Calculations on cubic Si (Fd3̄m) (fully relaxed (001)[100] shear deformation) with PBEsol (remark: the same calculation in r2SCAN missed its lab check; in r2SCAN an instability sets in before the peak) yield an ideal shear strength (first maximum of the true stress) of 11.0 GPa.
With PBEsol ΔSCF on r2SCAN+rVV10 geometries, we obtain for a surface W atom (bonded to 10 W, and to Br of the adsorbate; level with the adsorbate-free surface's top heavy atom; one of 6 alike) beside intact adsorbed HfBr4 on clean W(110) (areal coverage of 0.88 per square nanometer) (remark: its lab check passed, but had no case like this; at best metastable, as a reacted form is lower) a W 4f7/2 binding energy (referenced to the Fermi level, calibrated to one measured line) of 31.27 eV and a XPS chemical shift of W 4f7/2 from the substrate component of -0.12 eV.
With HSE06 (relaxed in HSE06), we obtain for a-InGaZnO₄ with interstitial O (at a site where it rests at charge 0 as a peroxide ion, with O bonded to Ga at 1.94 Å, In at 2.21 Å, and O bonded to In at 2.10 Å, Zn at 2.17 Å, Fermi level at the conduction band minimum, against ½O2) (remark: a learned potential made the glass; not checked against measurements, and a related check on crystals missed; one site in one model) an E^f (q = 0) of 0.99 eV, an E^f (q = -1) of 0.00 eV and an E^f (q = -2) of -1.58 eV.
With HSE06, we obtain for migration of the Y_Al–Va_Al pair in wurtzite AlN (P6₃mc) (path: the lowest for long-range travel within one plane, charge -3) (remark: a rival form or path lies close; not checked against measurements) a volume of migration, defined as +∂Em/∂p of -0.2 Å3, a biaxial strain sensitivity of the activation energy for migration, (001) plane, tension positive of 206 meV/%, a min. dE_m/dε over orientations (uniaxial stress ∥ [100], tensile ε > 0) of 6 meV/% and a (∂Em/∂ε)_max over orientations, uniaxial stress along [100], tension positive of 180 meV/%.
With HSE06, we obtain for H replacing O (H_O) in m-HfO₂ (O site with CN = 3, charge q = -1, H off-site in the optimized geometry) a hydrogen–oxygen separation for the 4th closest O in the combined coordination environment of H and its unrelaxed site of 2.63 Å.
With r2SCAN+rVV10//rev-vdW-DF2, we obtain for CCO(ads) on Rh(211) (remark: the same calculation in rev-vdW-DF2 missed its lab check; the slab's lower magnetic state isn't used) a ΔEf (vs. CH₄(g), H₂O(g), H₂(g)) of 2.71 eV.
With optB88-vdW//rev-vdW-DF2, we obtain for the reaction Al(EtCp)* → Al* + (EtCp)* on Al/Co-terminated CoAl(110) (remark: the same calculation in rev-vdW-DF2 missed its lab check; DFT didn't follow the whole path) a transition-state energy relative to the adsorbed reactant of 1.04 eV and an Ea,app (from the gas-phase reactant) of -2.13 eV.
With r2SCAN + T-matrix, we obtain for Rh replacing Ga (Rh_Ga) in hexagonal GaN (q = +2) (remark: not checked against measurements; the defect's scattering is probably a little low; a weak resonance can come from the cell's size) a phonon frequency at the scattering resonance of 3.4 THz.
Calculations on Al segregated at the Σ9 (114)[11̄0] symmetric tilt grain boundary in fcc Ir (Ir substitutional site, 0.5 Å off the boundary plane, 1 solute/1.25 nm²) with r2SCAN (remark: this method missed its lab check) yield an E_seg vs. substitutional solute in bulk Ir (E_seg < 0: segregation favored) of -0.36 eV.
Calculations on a Zr–O defect pair (Zr_Si–Oᵢ) in alpha-quartz SiO₂ (P3₂21) (charge +2, spin 1, about C1 symmetry, nucleus: O with 1 O at 1.22 Å and 1 Si at 1.91 Å, 1.22 Å from the atom with the most spin) with DD-PBE0 on HSE06 geometries yield a Fermi contact hyperfine coupling a_iso of ¹⁷O of -56.0 MHz, an anisotropic ¹⁷O hyperfine coupling constant b (A∥ = a + 2b) of 34.3 MHz, a quadrupolar coupling constant χ of oxygen-17 of -10.4 MHz and a net spin within the atom's Voronoi cell of 0.705 electrons.
Calculations on orthorhombic ScPdSi (Pnma) (at the r2SCAN equilibrium geometry, lattice constants ordered b < a < c) with PBEsol yield a ⟨vF⟩ of 3.22 ×10⁵ m/s.
With r2SCAN+rVV10, we obtain for ZnCl₂ adsorbed on the clean Cu(111) surface (not dissociated, surface concentration 1.14E14 cm-2) (remark: at best metastable, as a reacted form is lower in r2SCAN+rVV10) a Bader charge on the adsorbate (net, positive for electron loss) of -0.44 e and a Δφ upon adsorption of 0.23 eV.